{"formula": "m-hafnium oxide", "case": "carbon replacing oxygen next to fluorine replacing oxygen, charge 0, spin 1/2, on the O site with 4 Hf at a mean 2.20 Å and the O site with 3 Hf at a mean 2.08 Å, about C1 symmetry, nucleus: Hf with 5 O at 2.07 to 2.17 Å, 1 F at 2.21 Å and 1 C at 2.23 Å, 2.23 Å from the atom with the most spin", "xc": "DD-PBE0 on HSE06 geometries", "remark": "this charge is never the stable one; the isotropic part lacks core polarization", "¹⁷⁷Hf isotropic hyperfine parameter a_iso [MHz]": 95.1, "axial hyperfine constant b of hafnium-177 with A∥ = a + 2b [MHz]": 12.6}